Q: What does GGA-PBEsol give for Ba2Sr2CuPdO4Se2 [I-4m2] (remark: doubtful: the cell and its end members may not have kept one structure)?
A: The formation energy referenced to the I4/mmm phases of BaSrCuO2Se and BaSrPdO2Se is -0.817 meV/atom.